Computed values

[r²SCAN on HSE06 geometries] cubic magnesia (space group No. 225), N_O-N_O, charge +2, spin 1, about D2h symmetry, nucleus: O with 6 Mg at 2.09 to 2.17 Å, 2.72 Å from the atom with the most spin, mean of 4 alike: nuclear quadrupole coupling constant of ¹⁷O = 1.25 MHz, net unpaired spin inside the atomic Voronoi polyhedron = 0.017 electrons
[CCSD(T)//ωB97X-D3(BJ)] bond scission in a free AlH₂(NiPr₂) molecule to form AlH₂ and NiPr₂ (remark: not checked against measurements): BDE at 0 K = 4.04 eV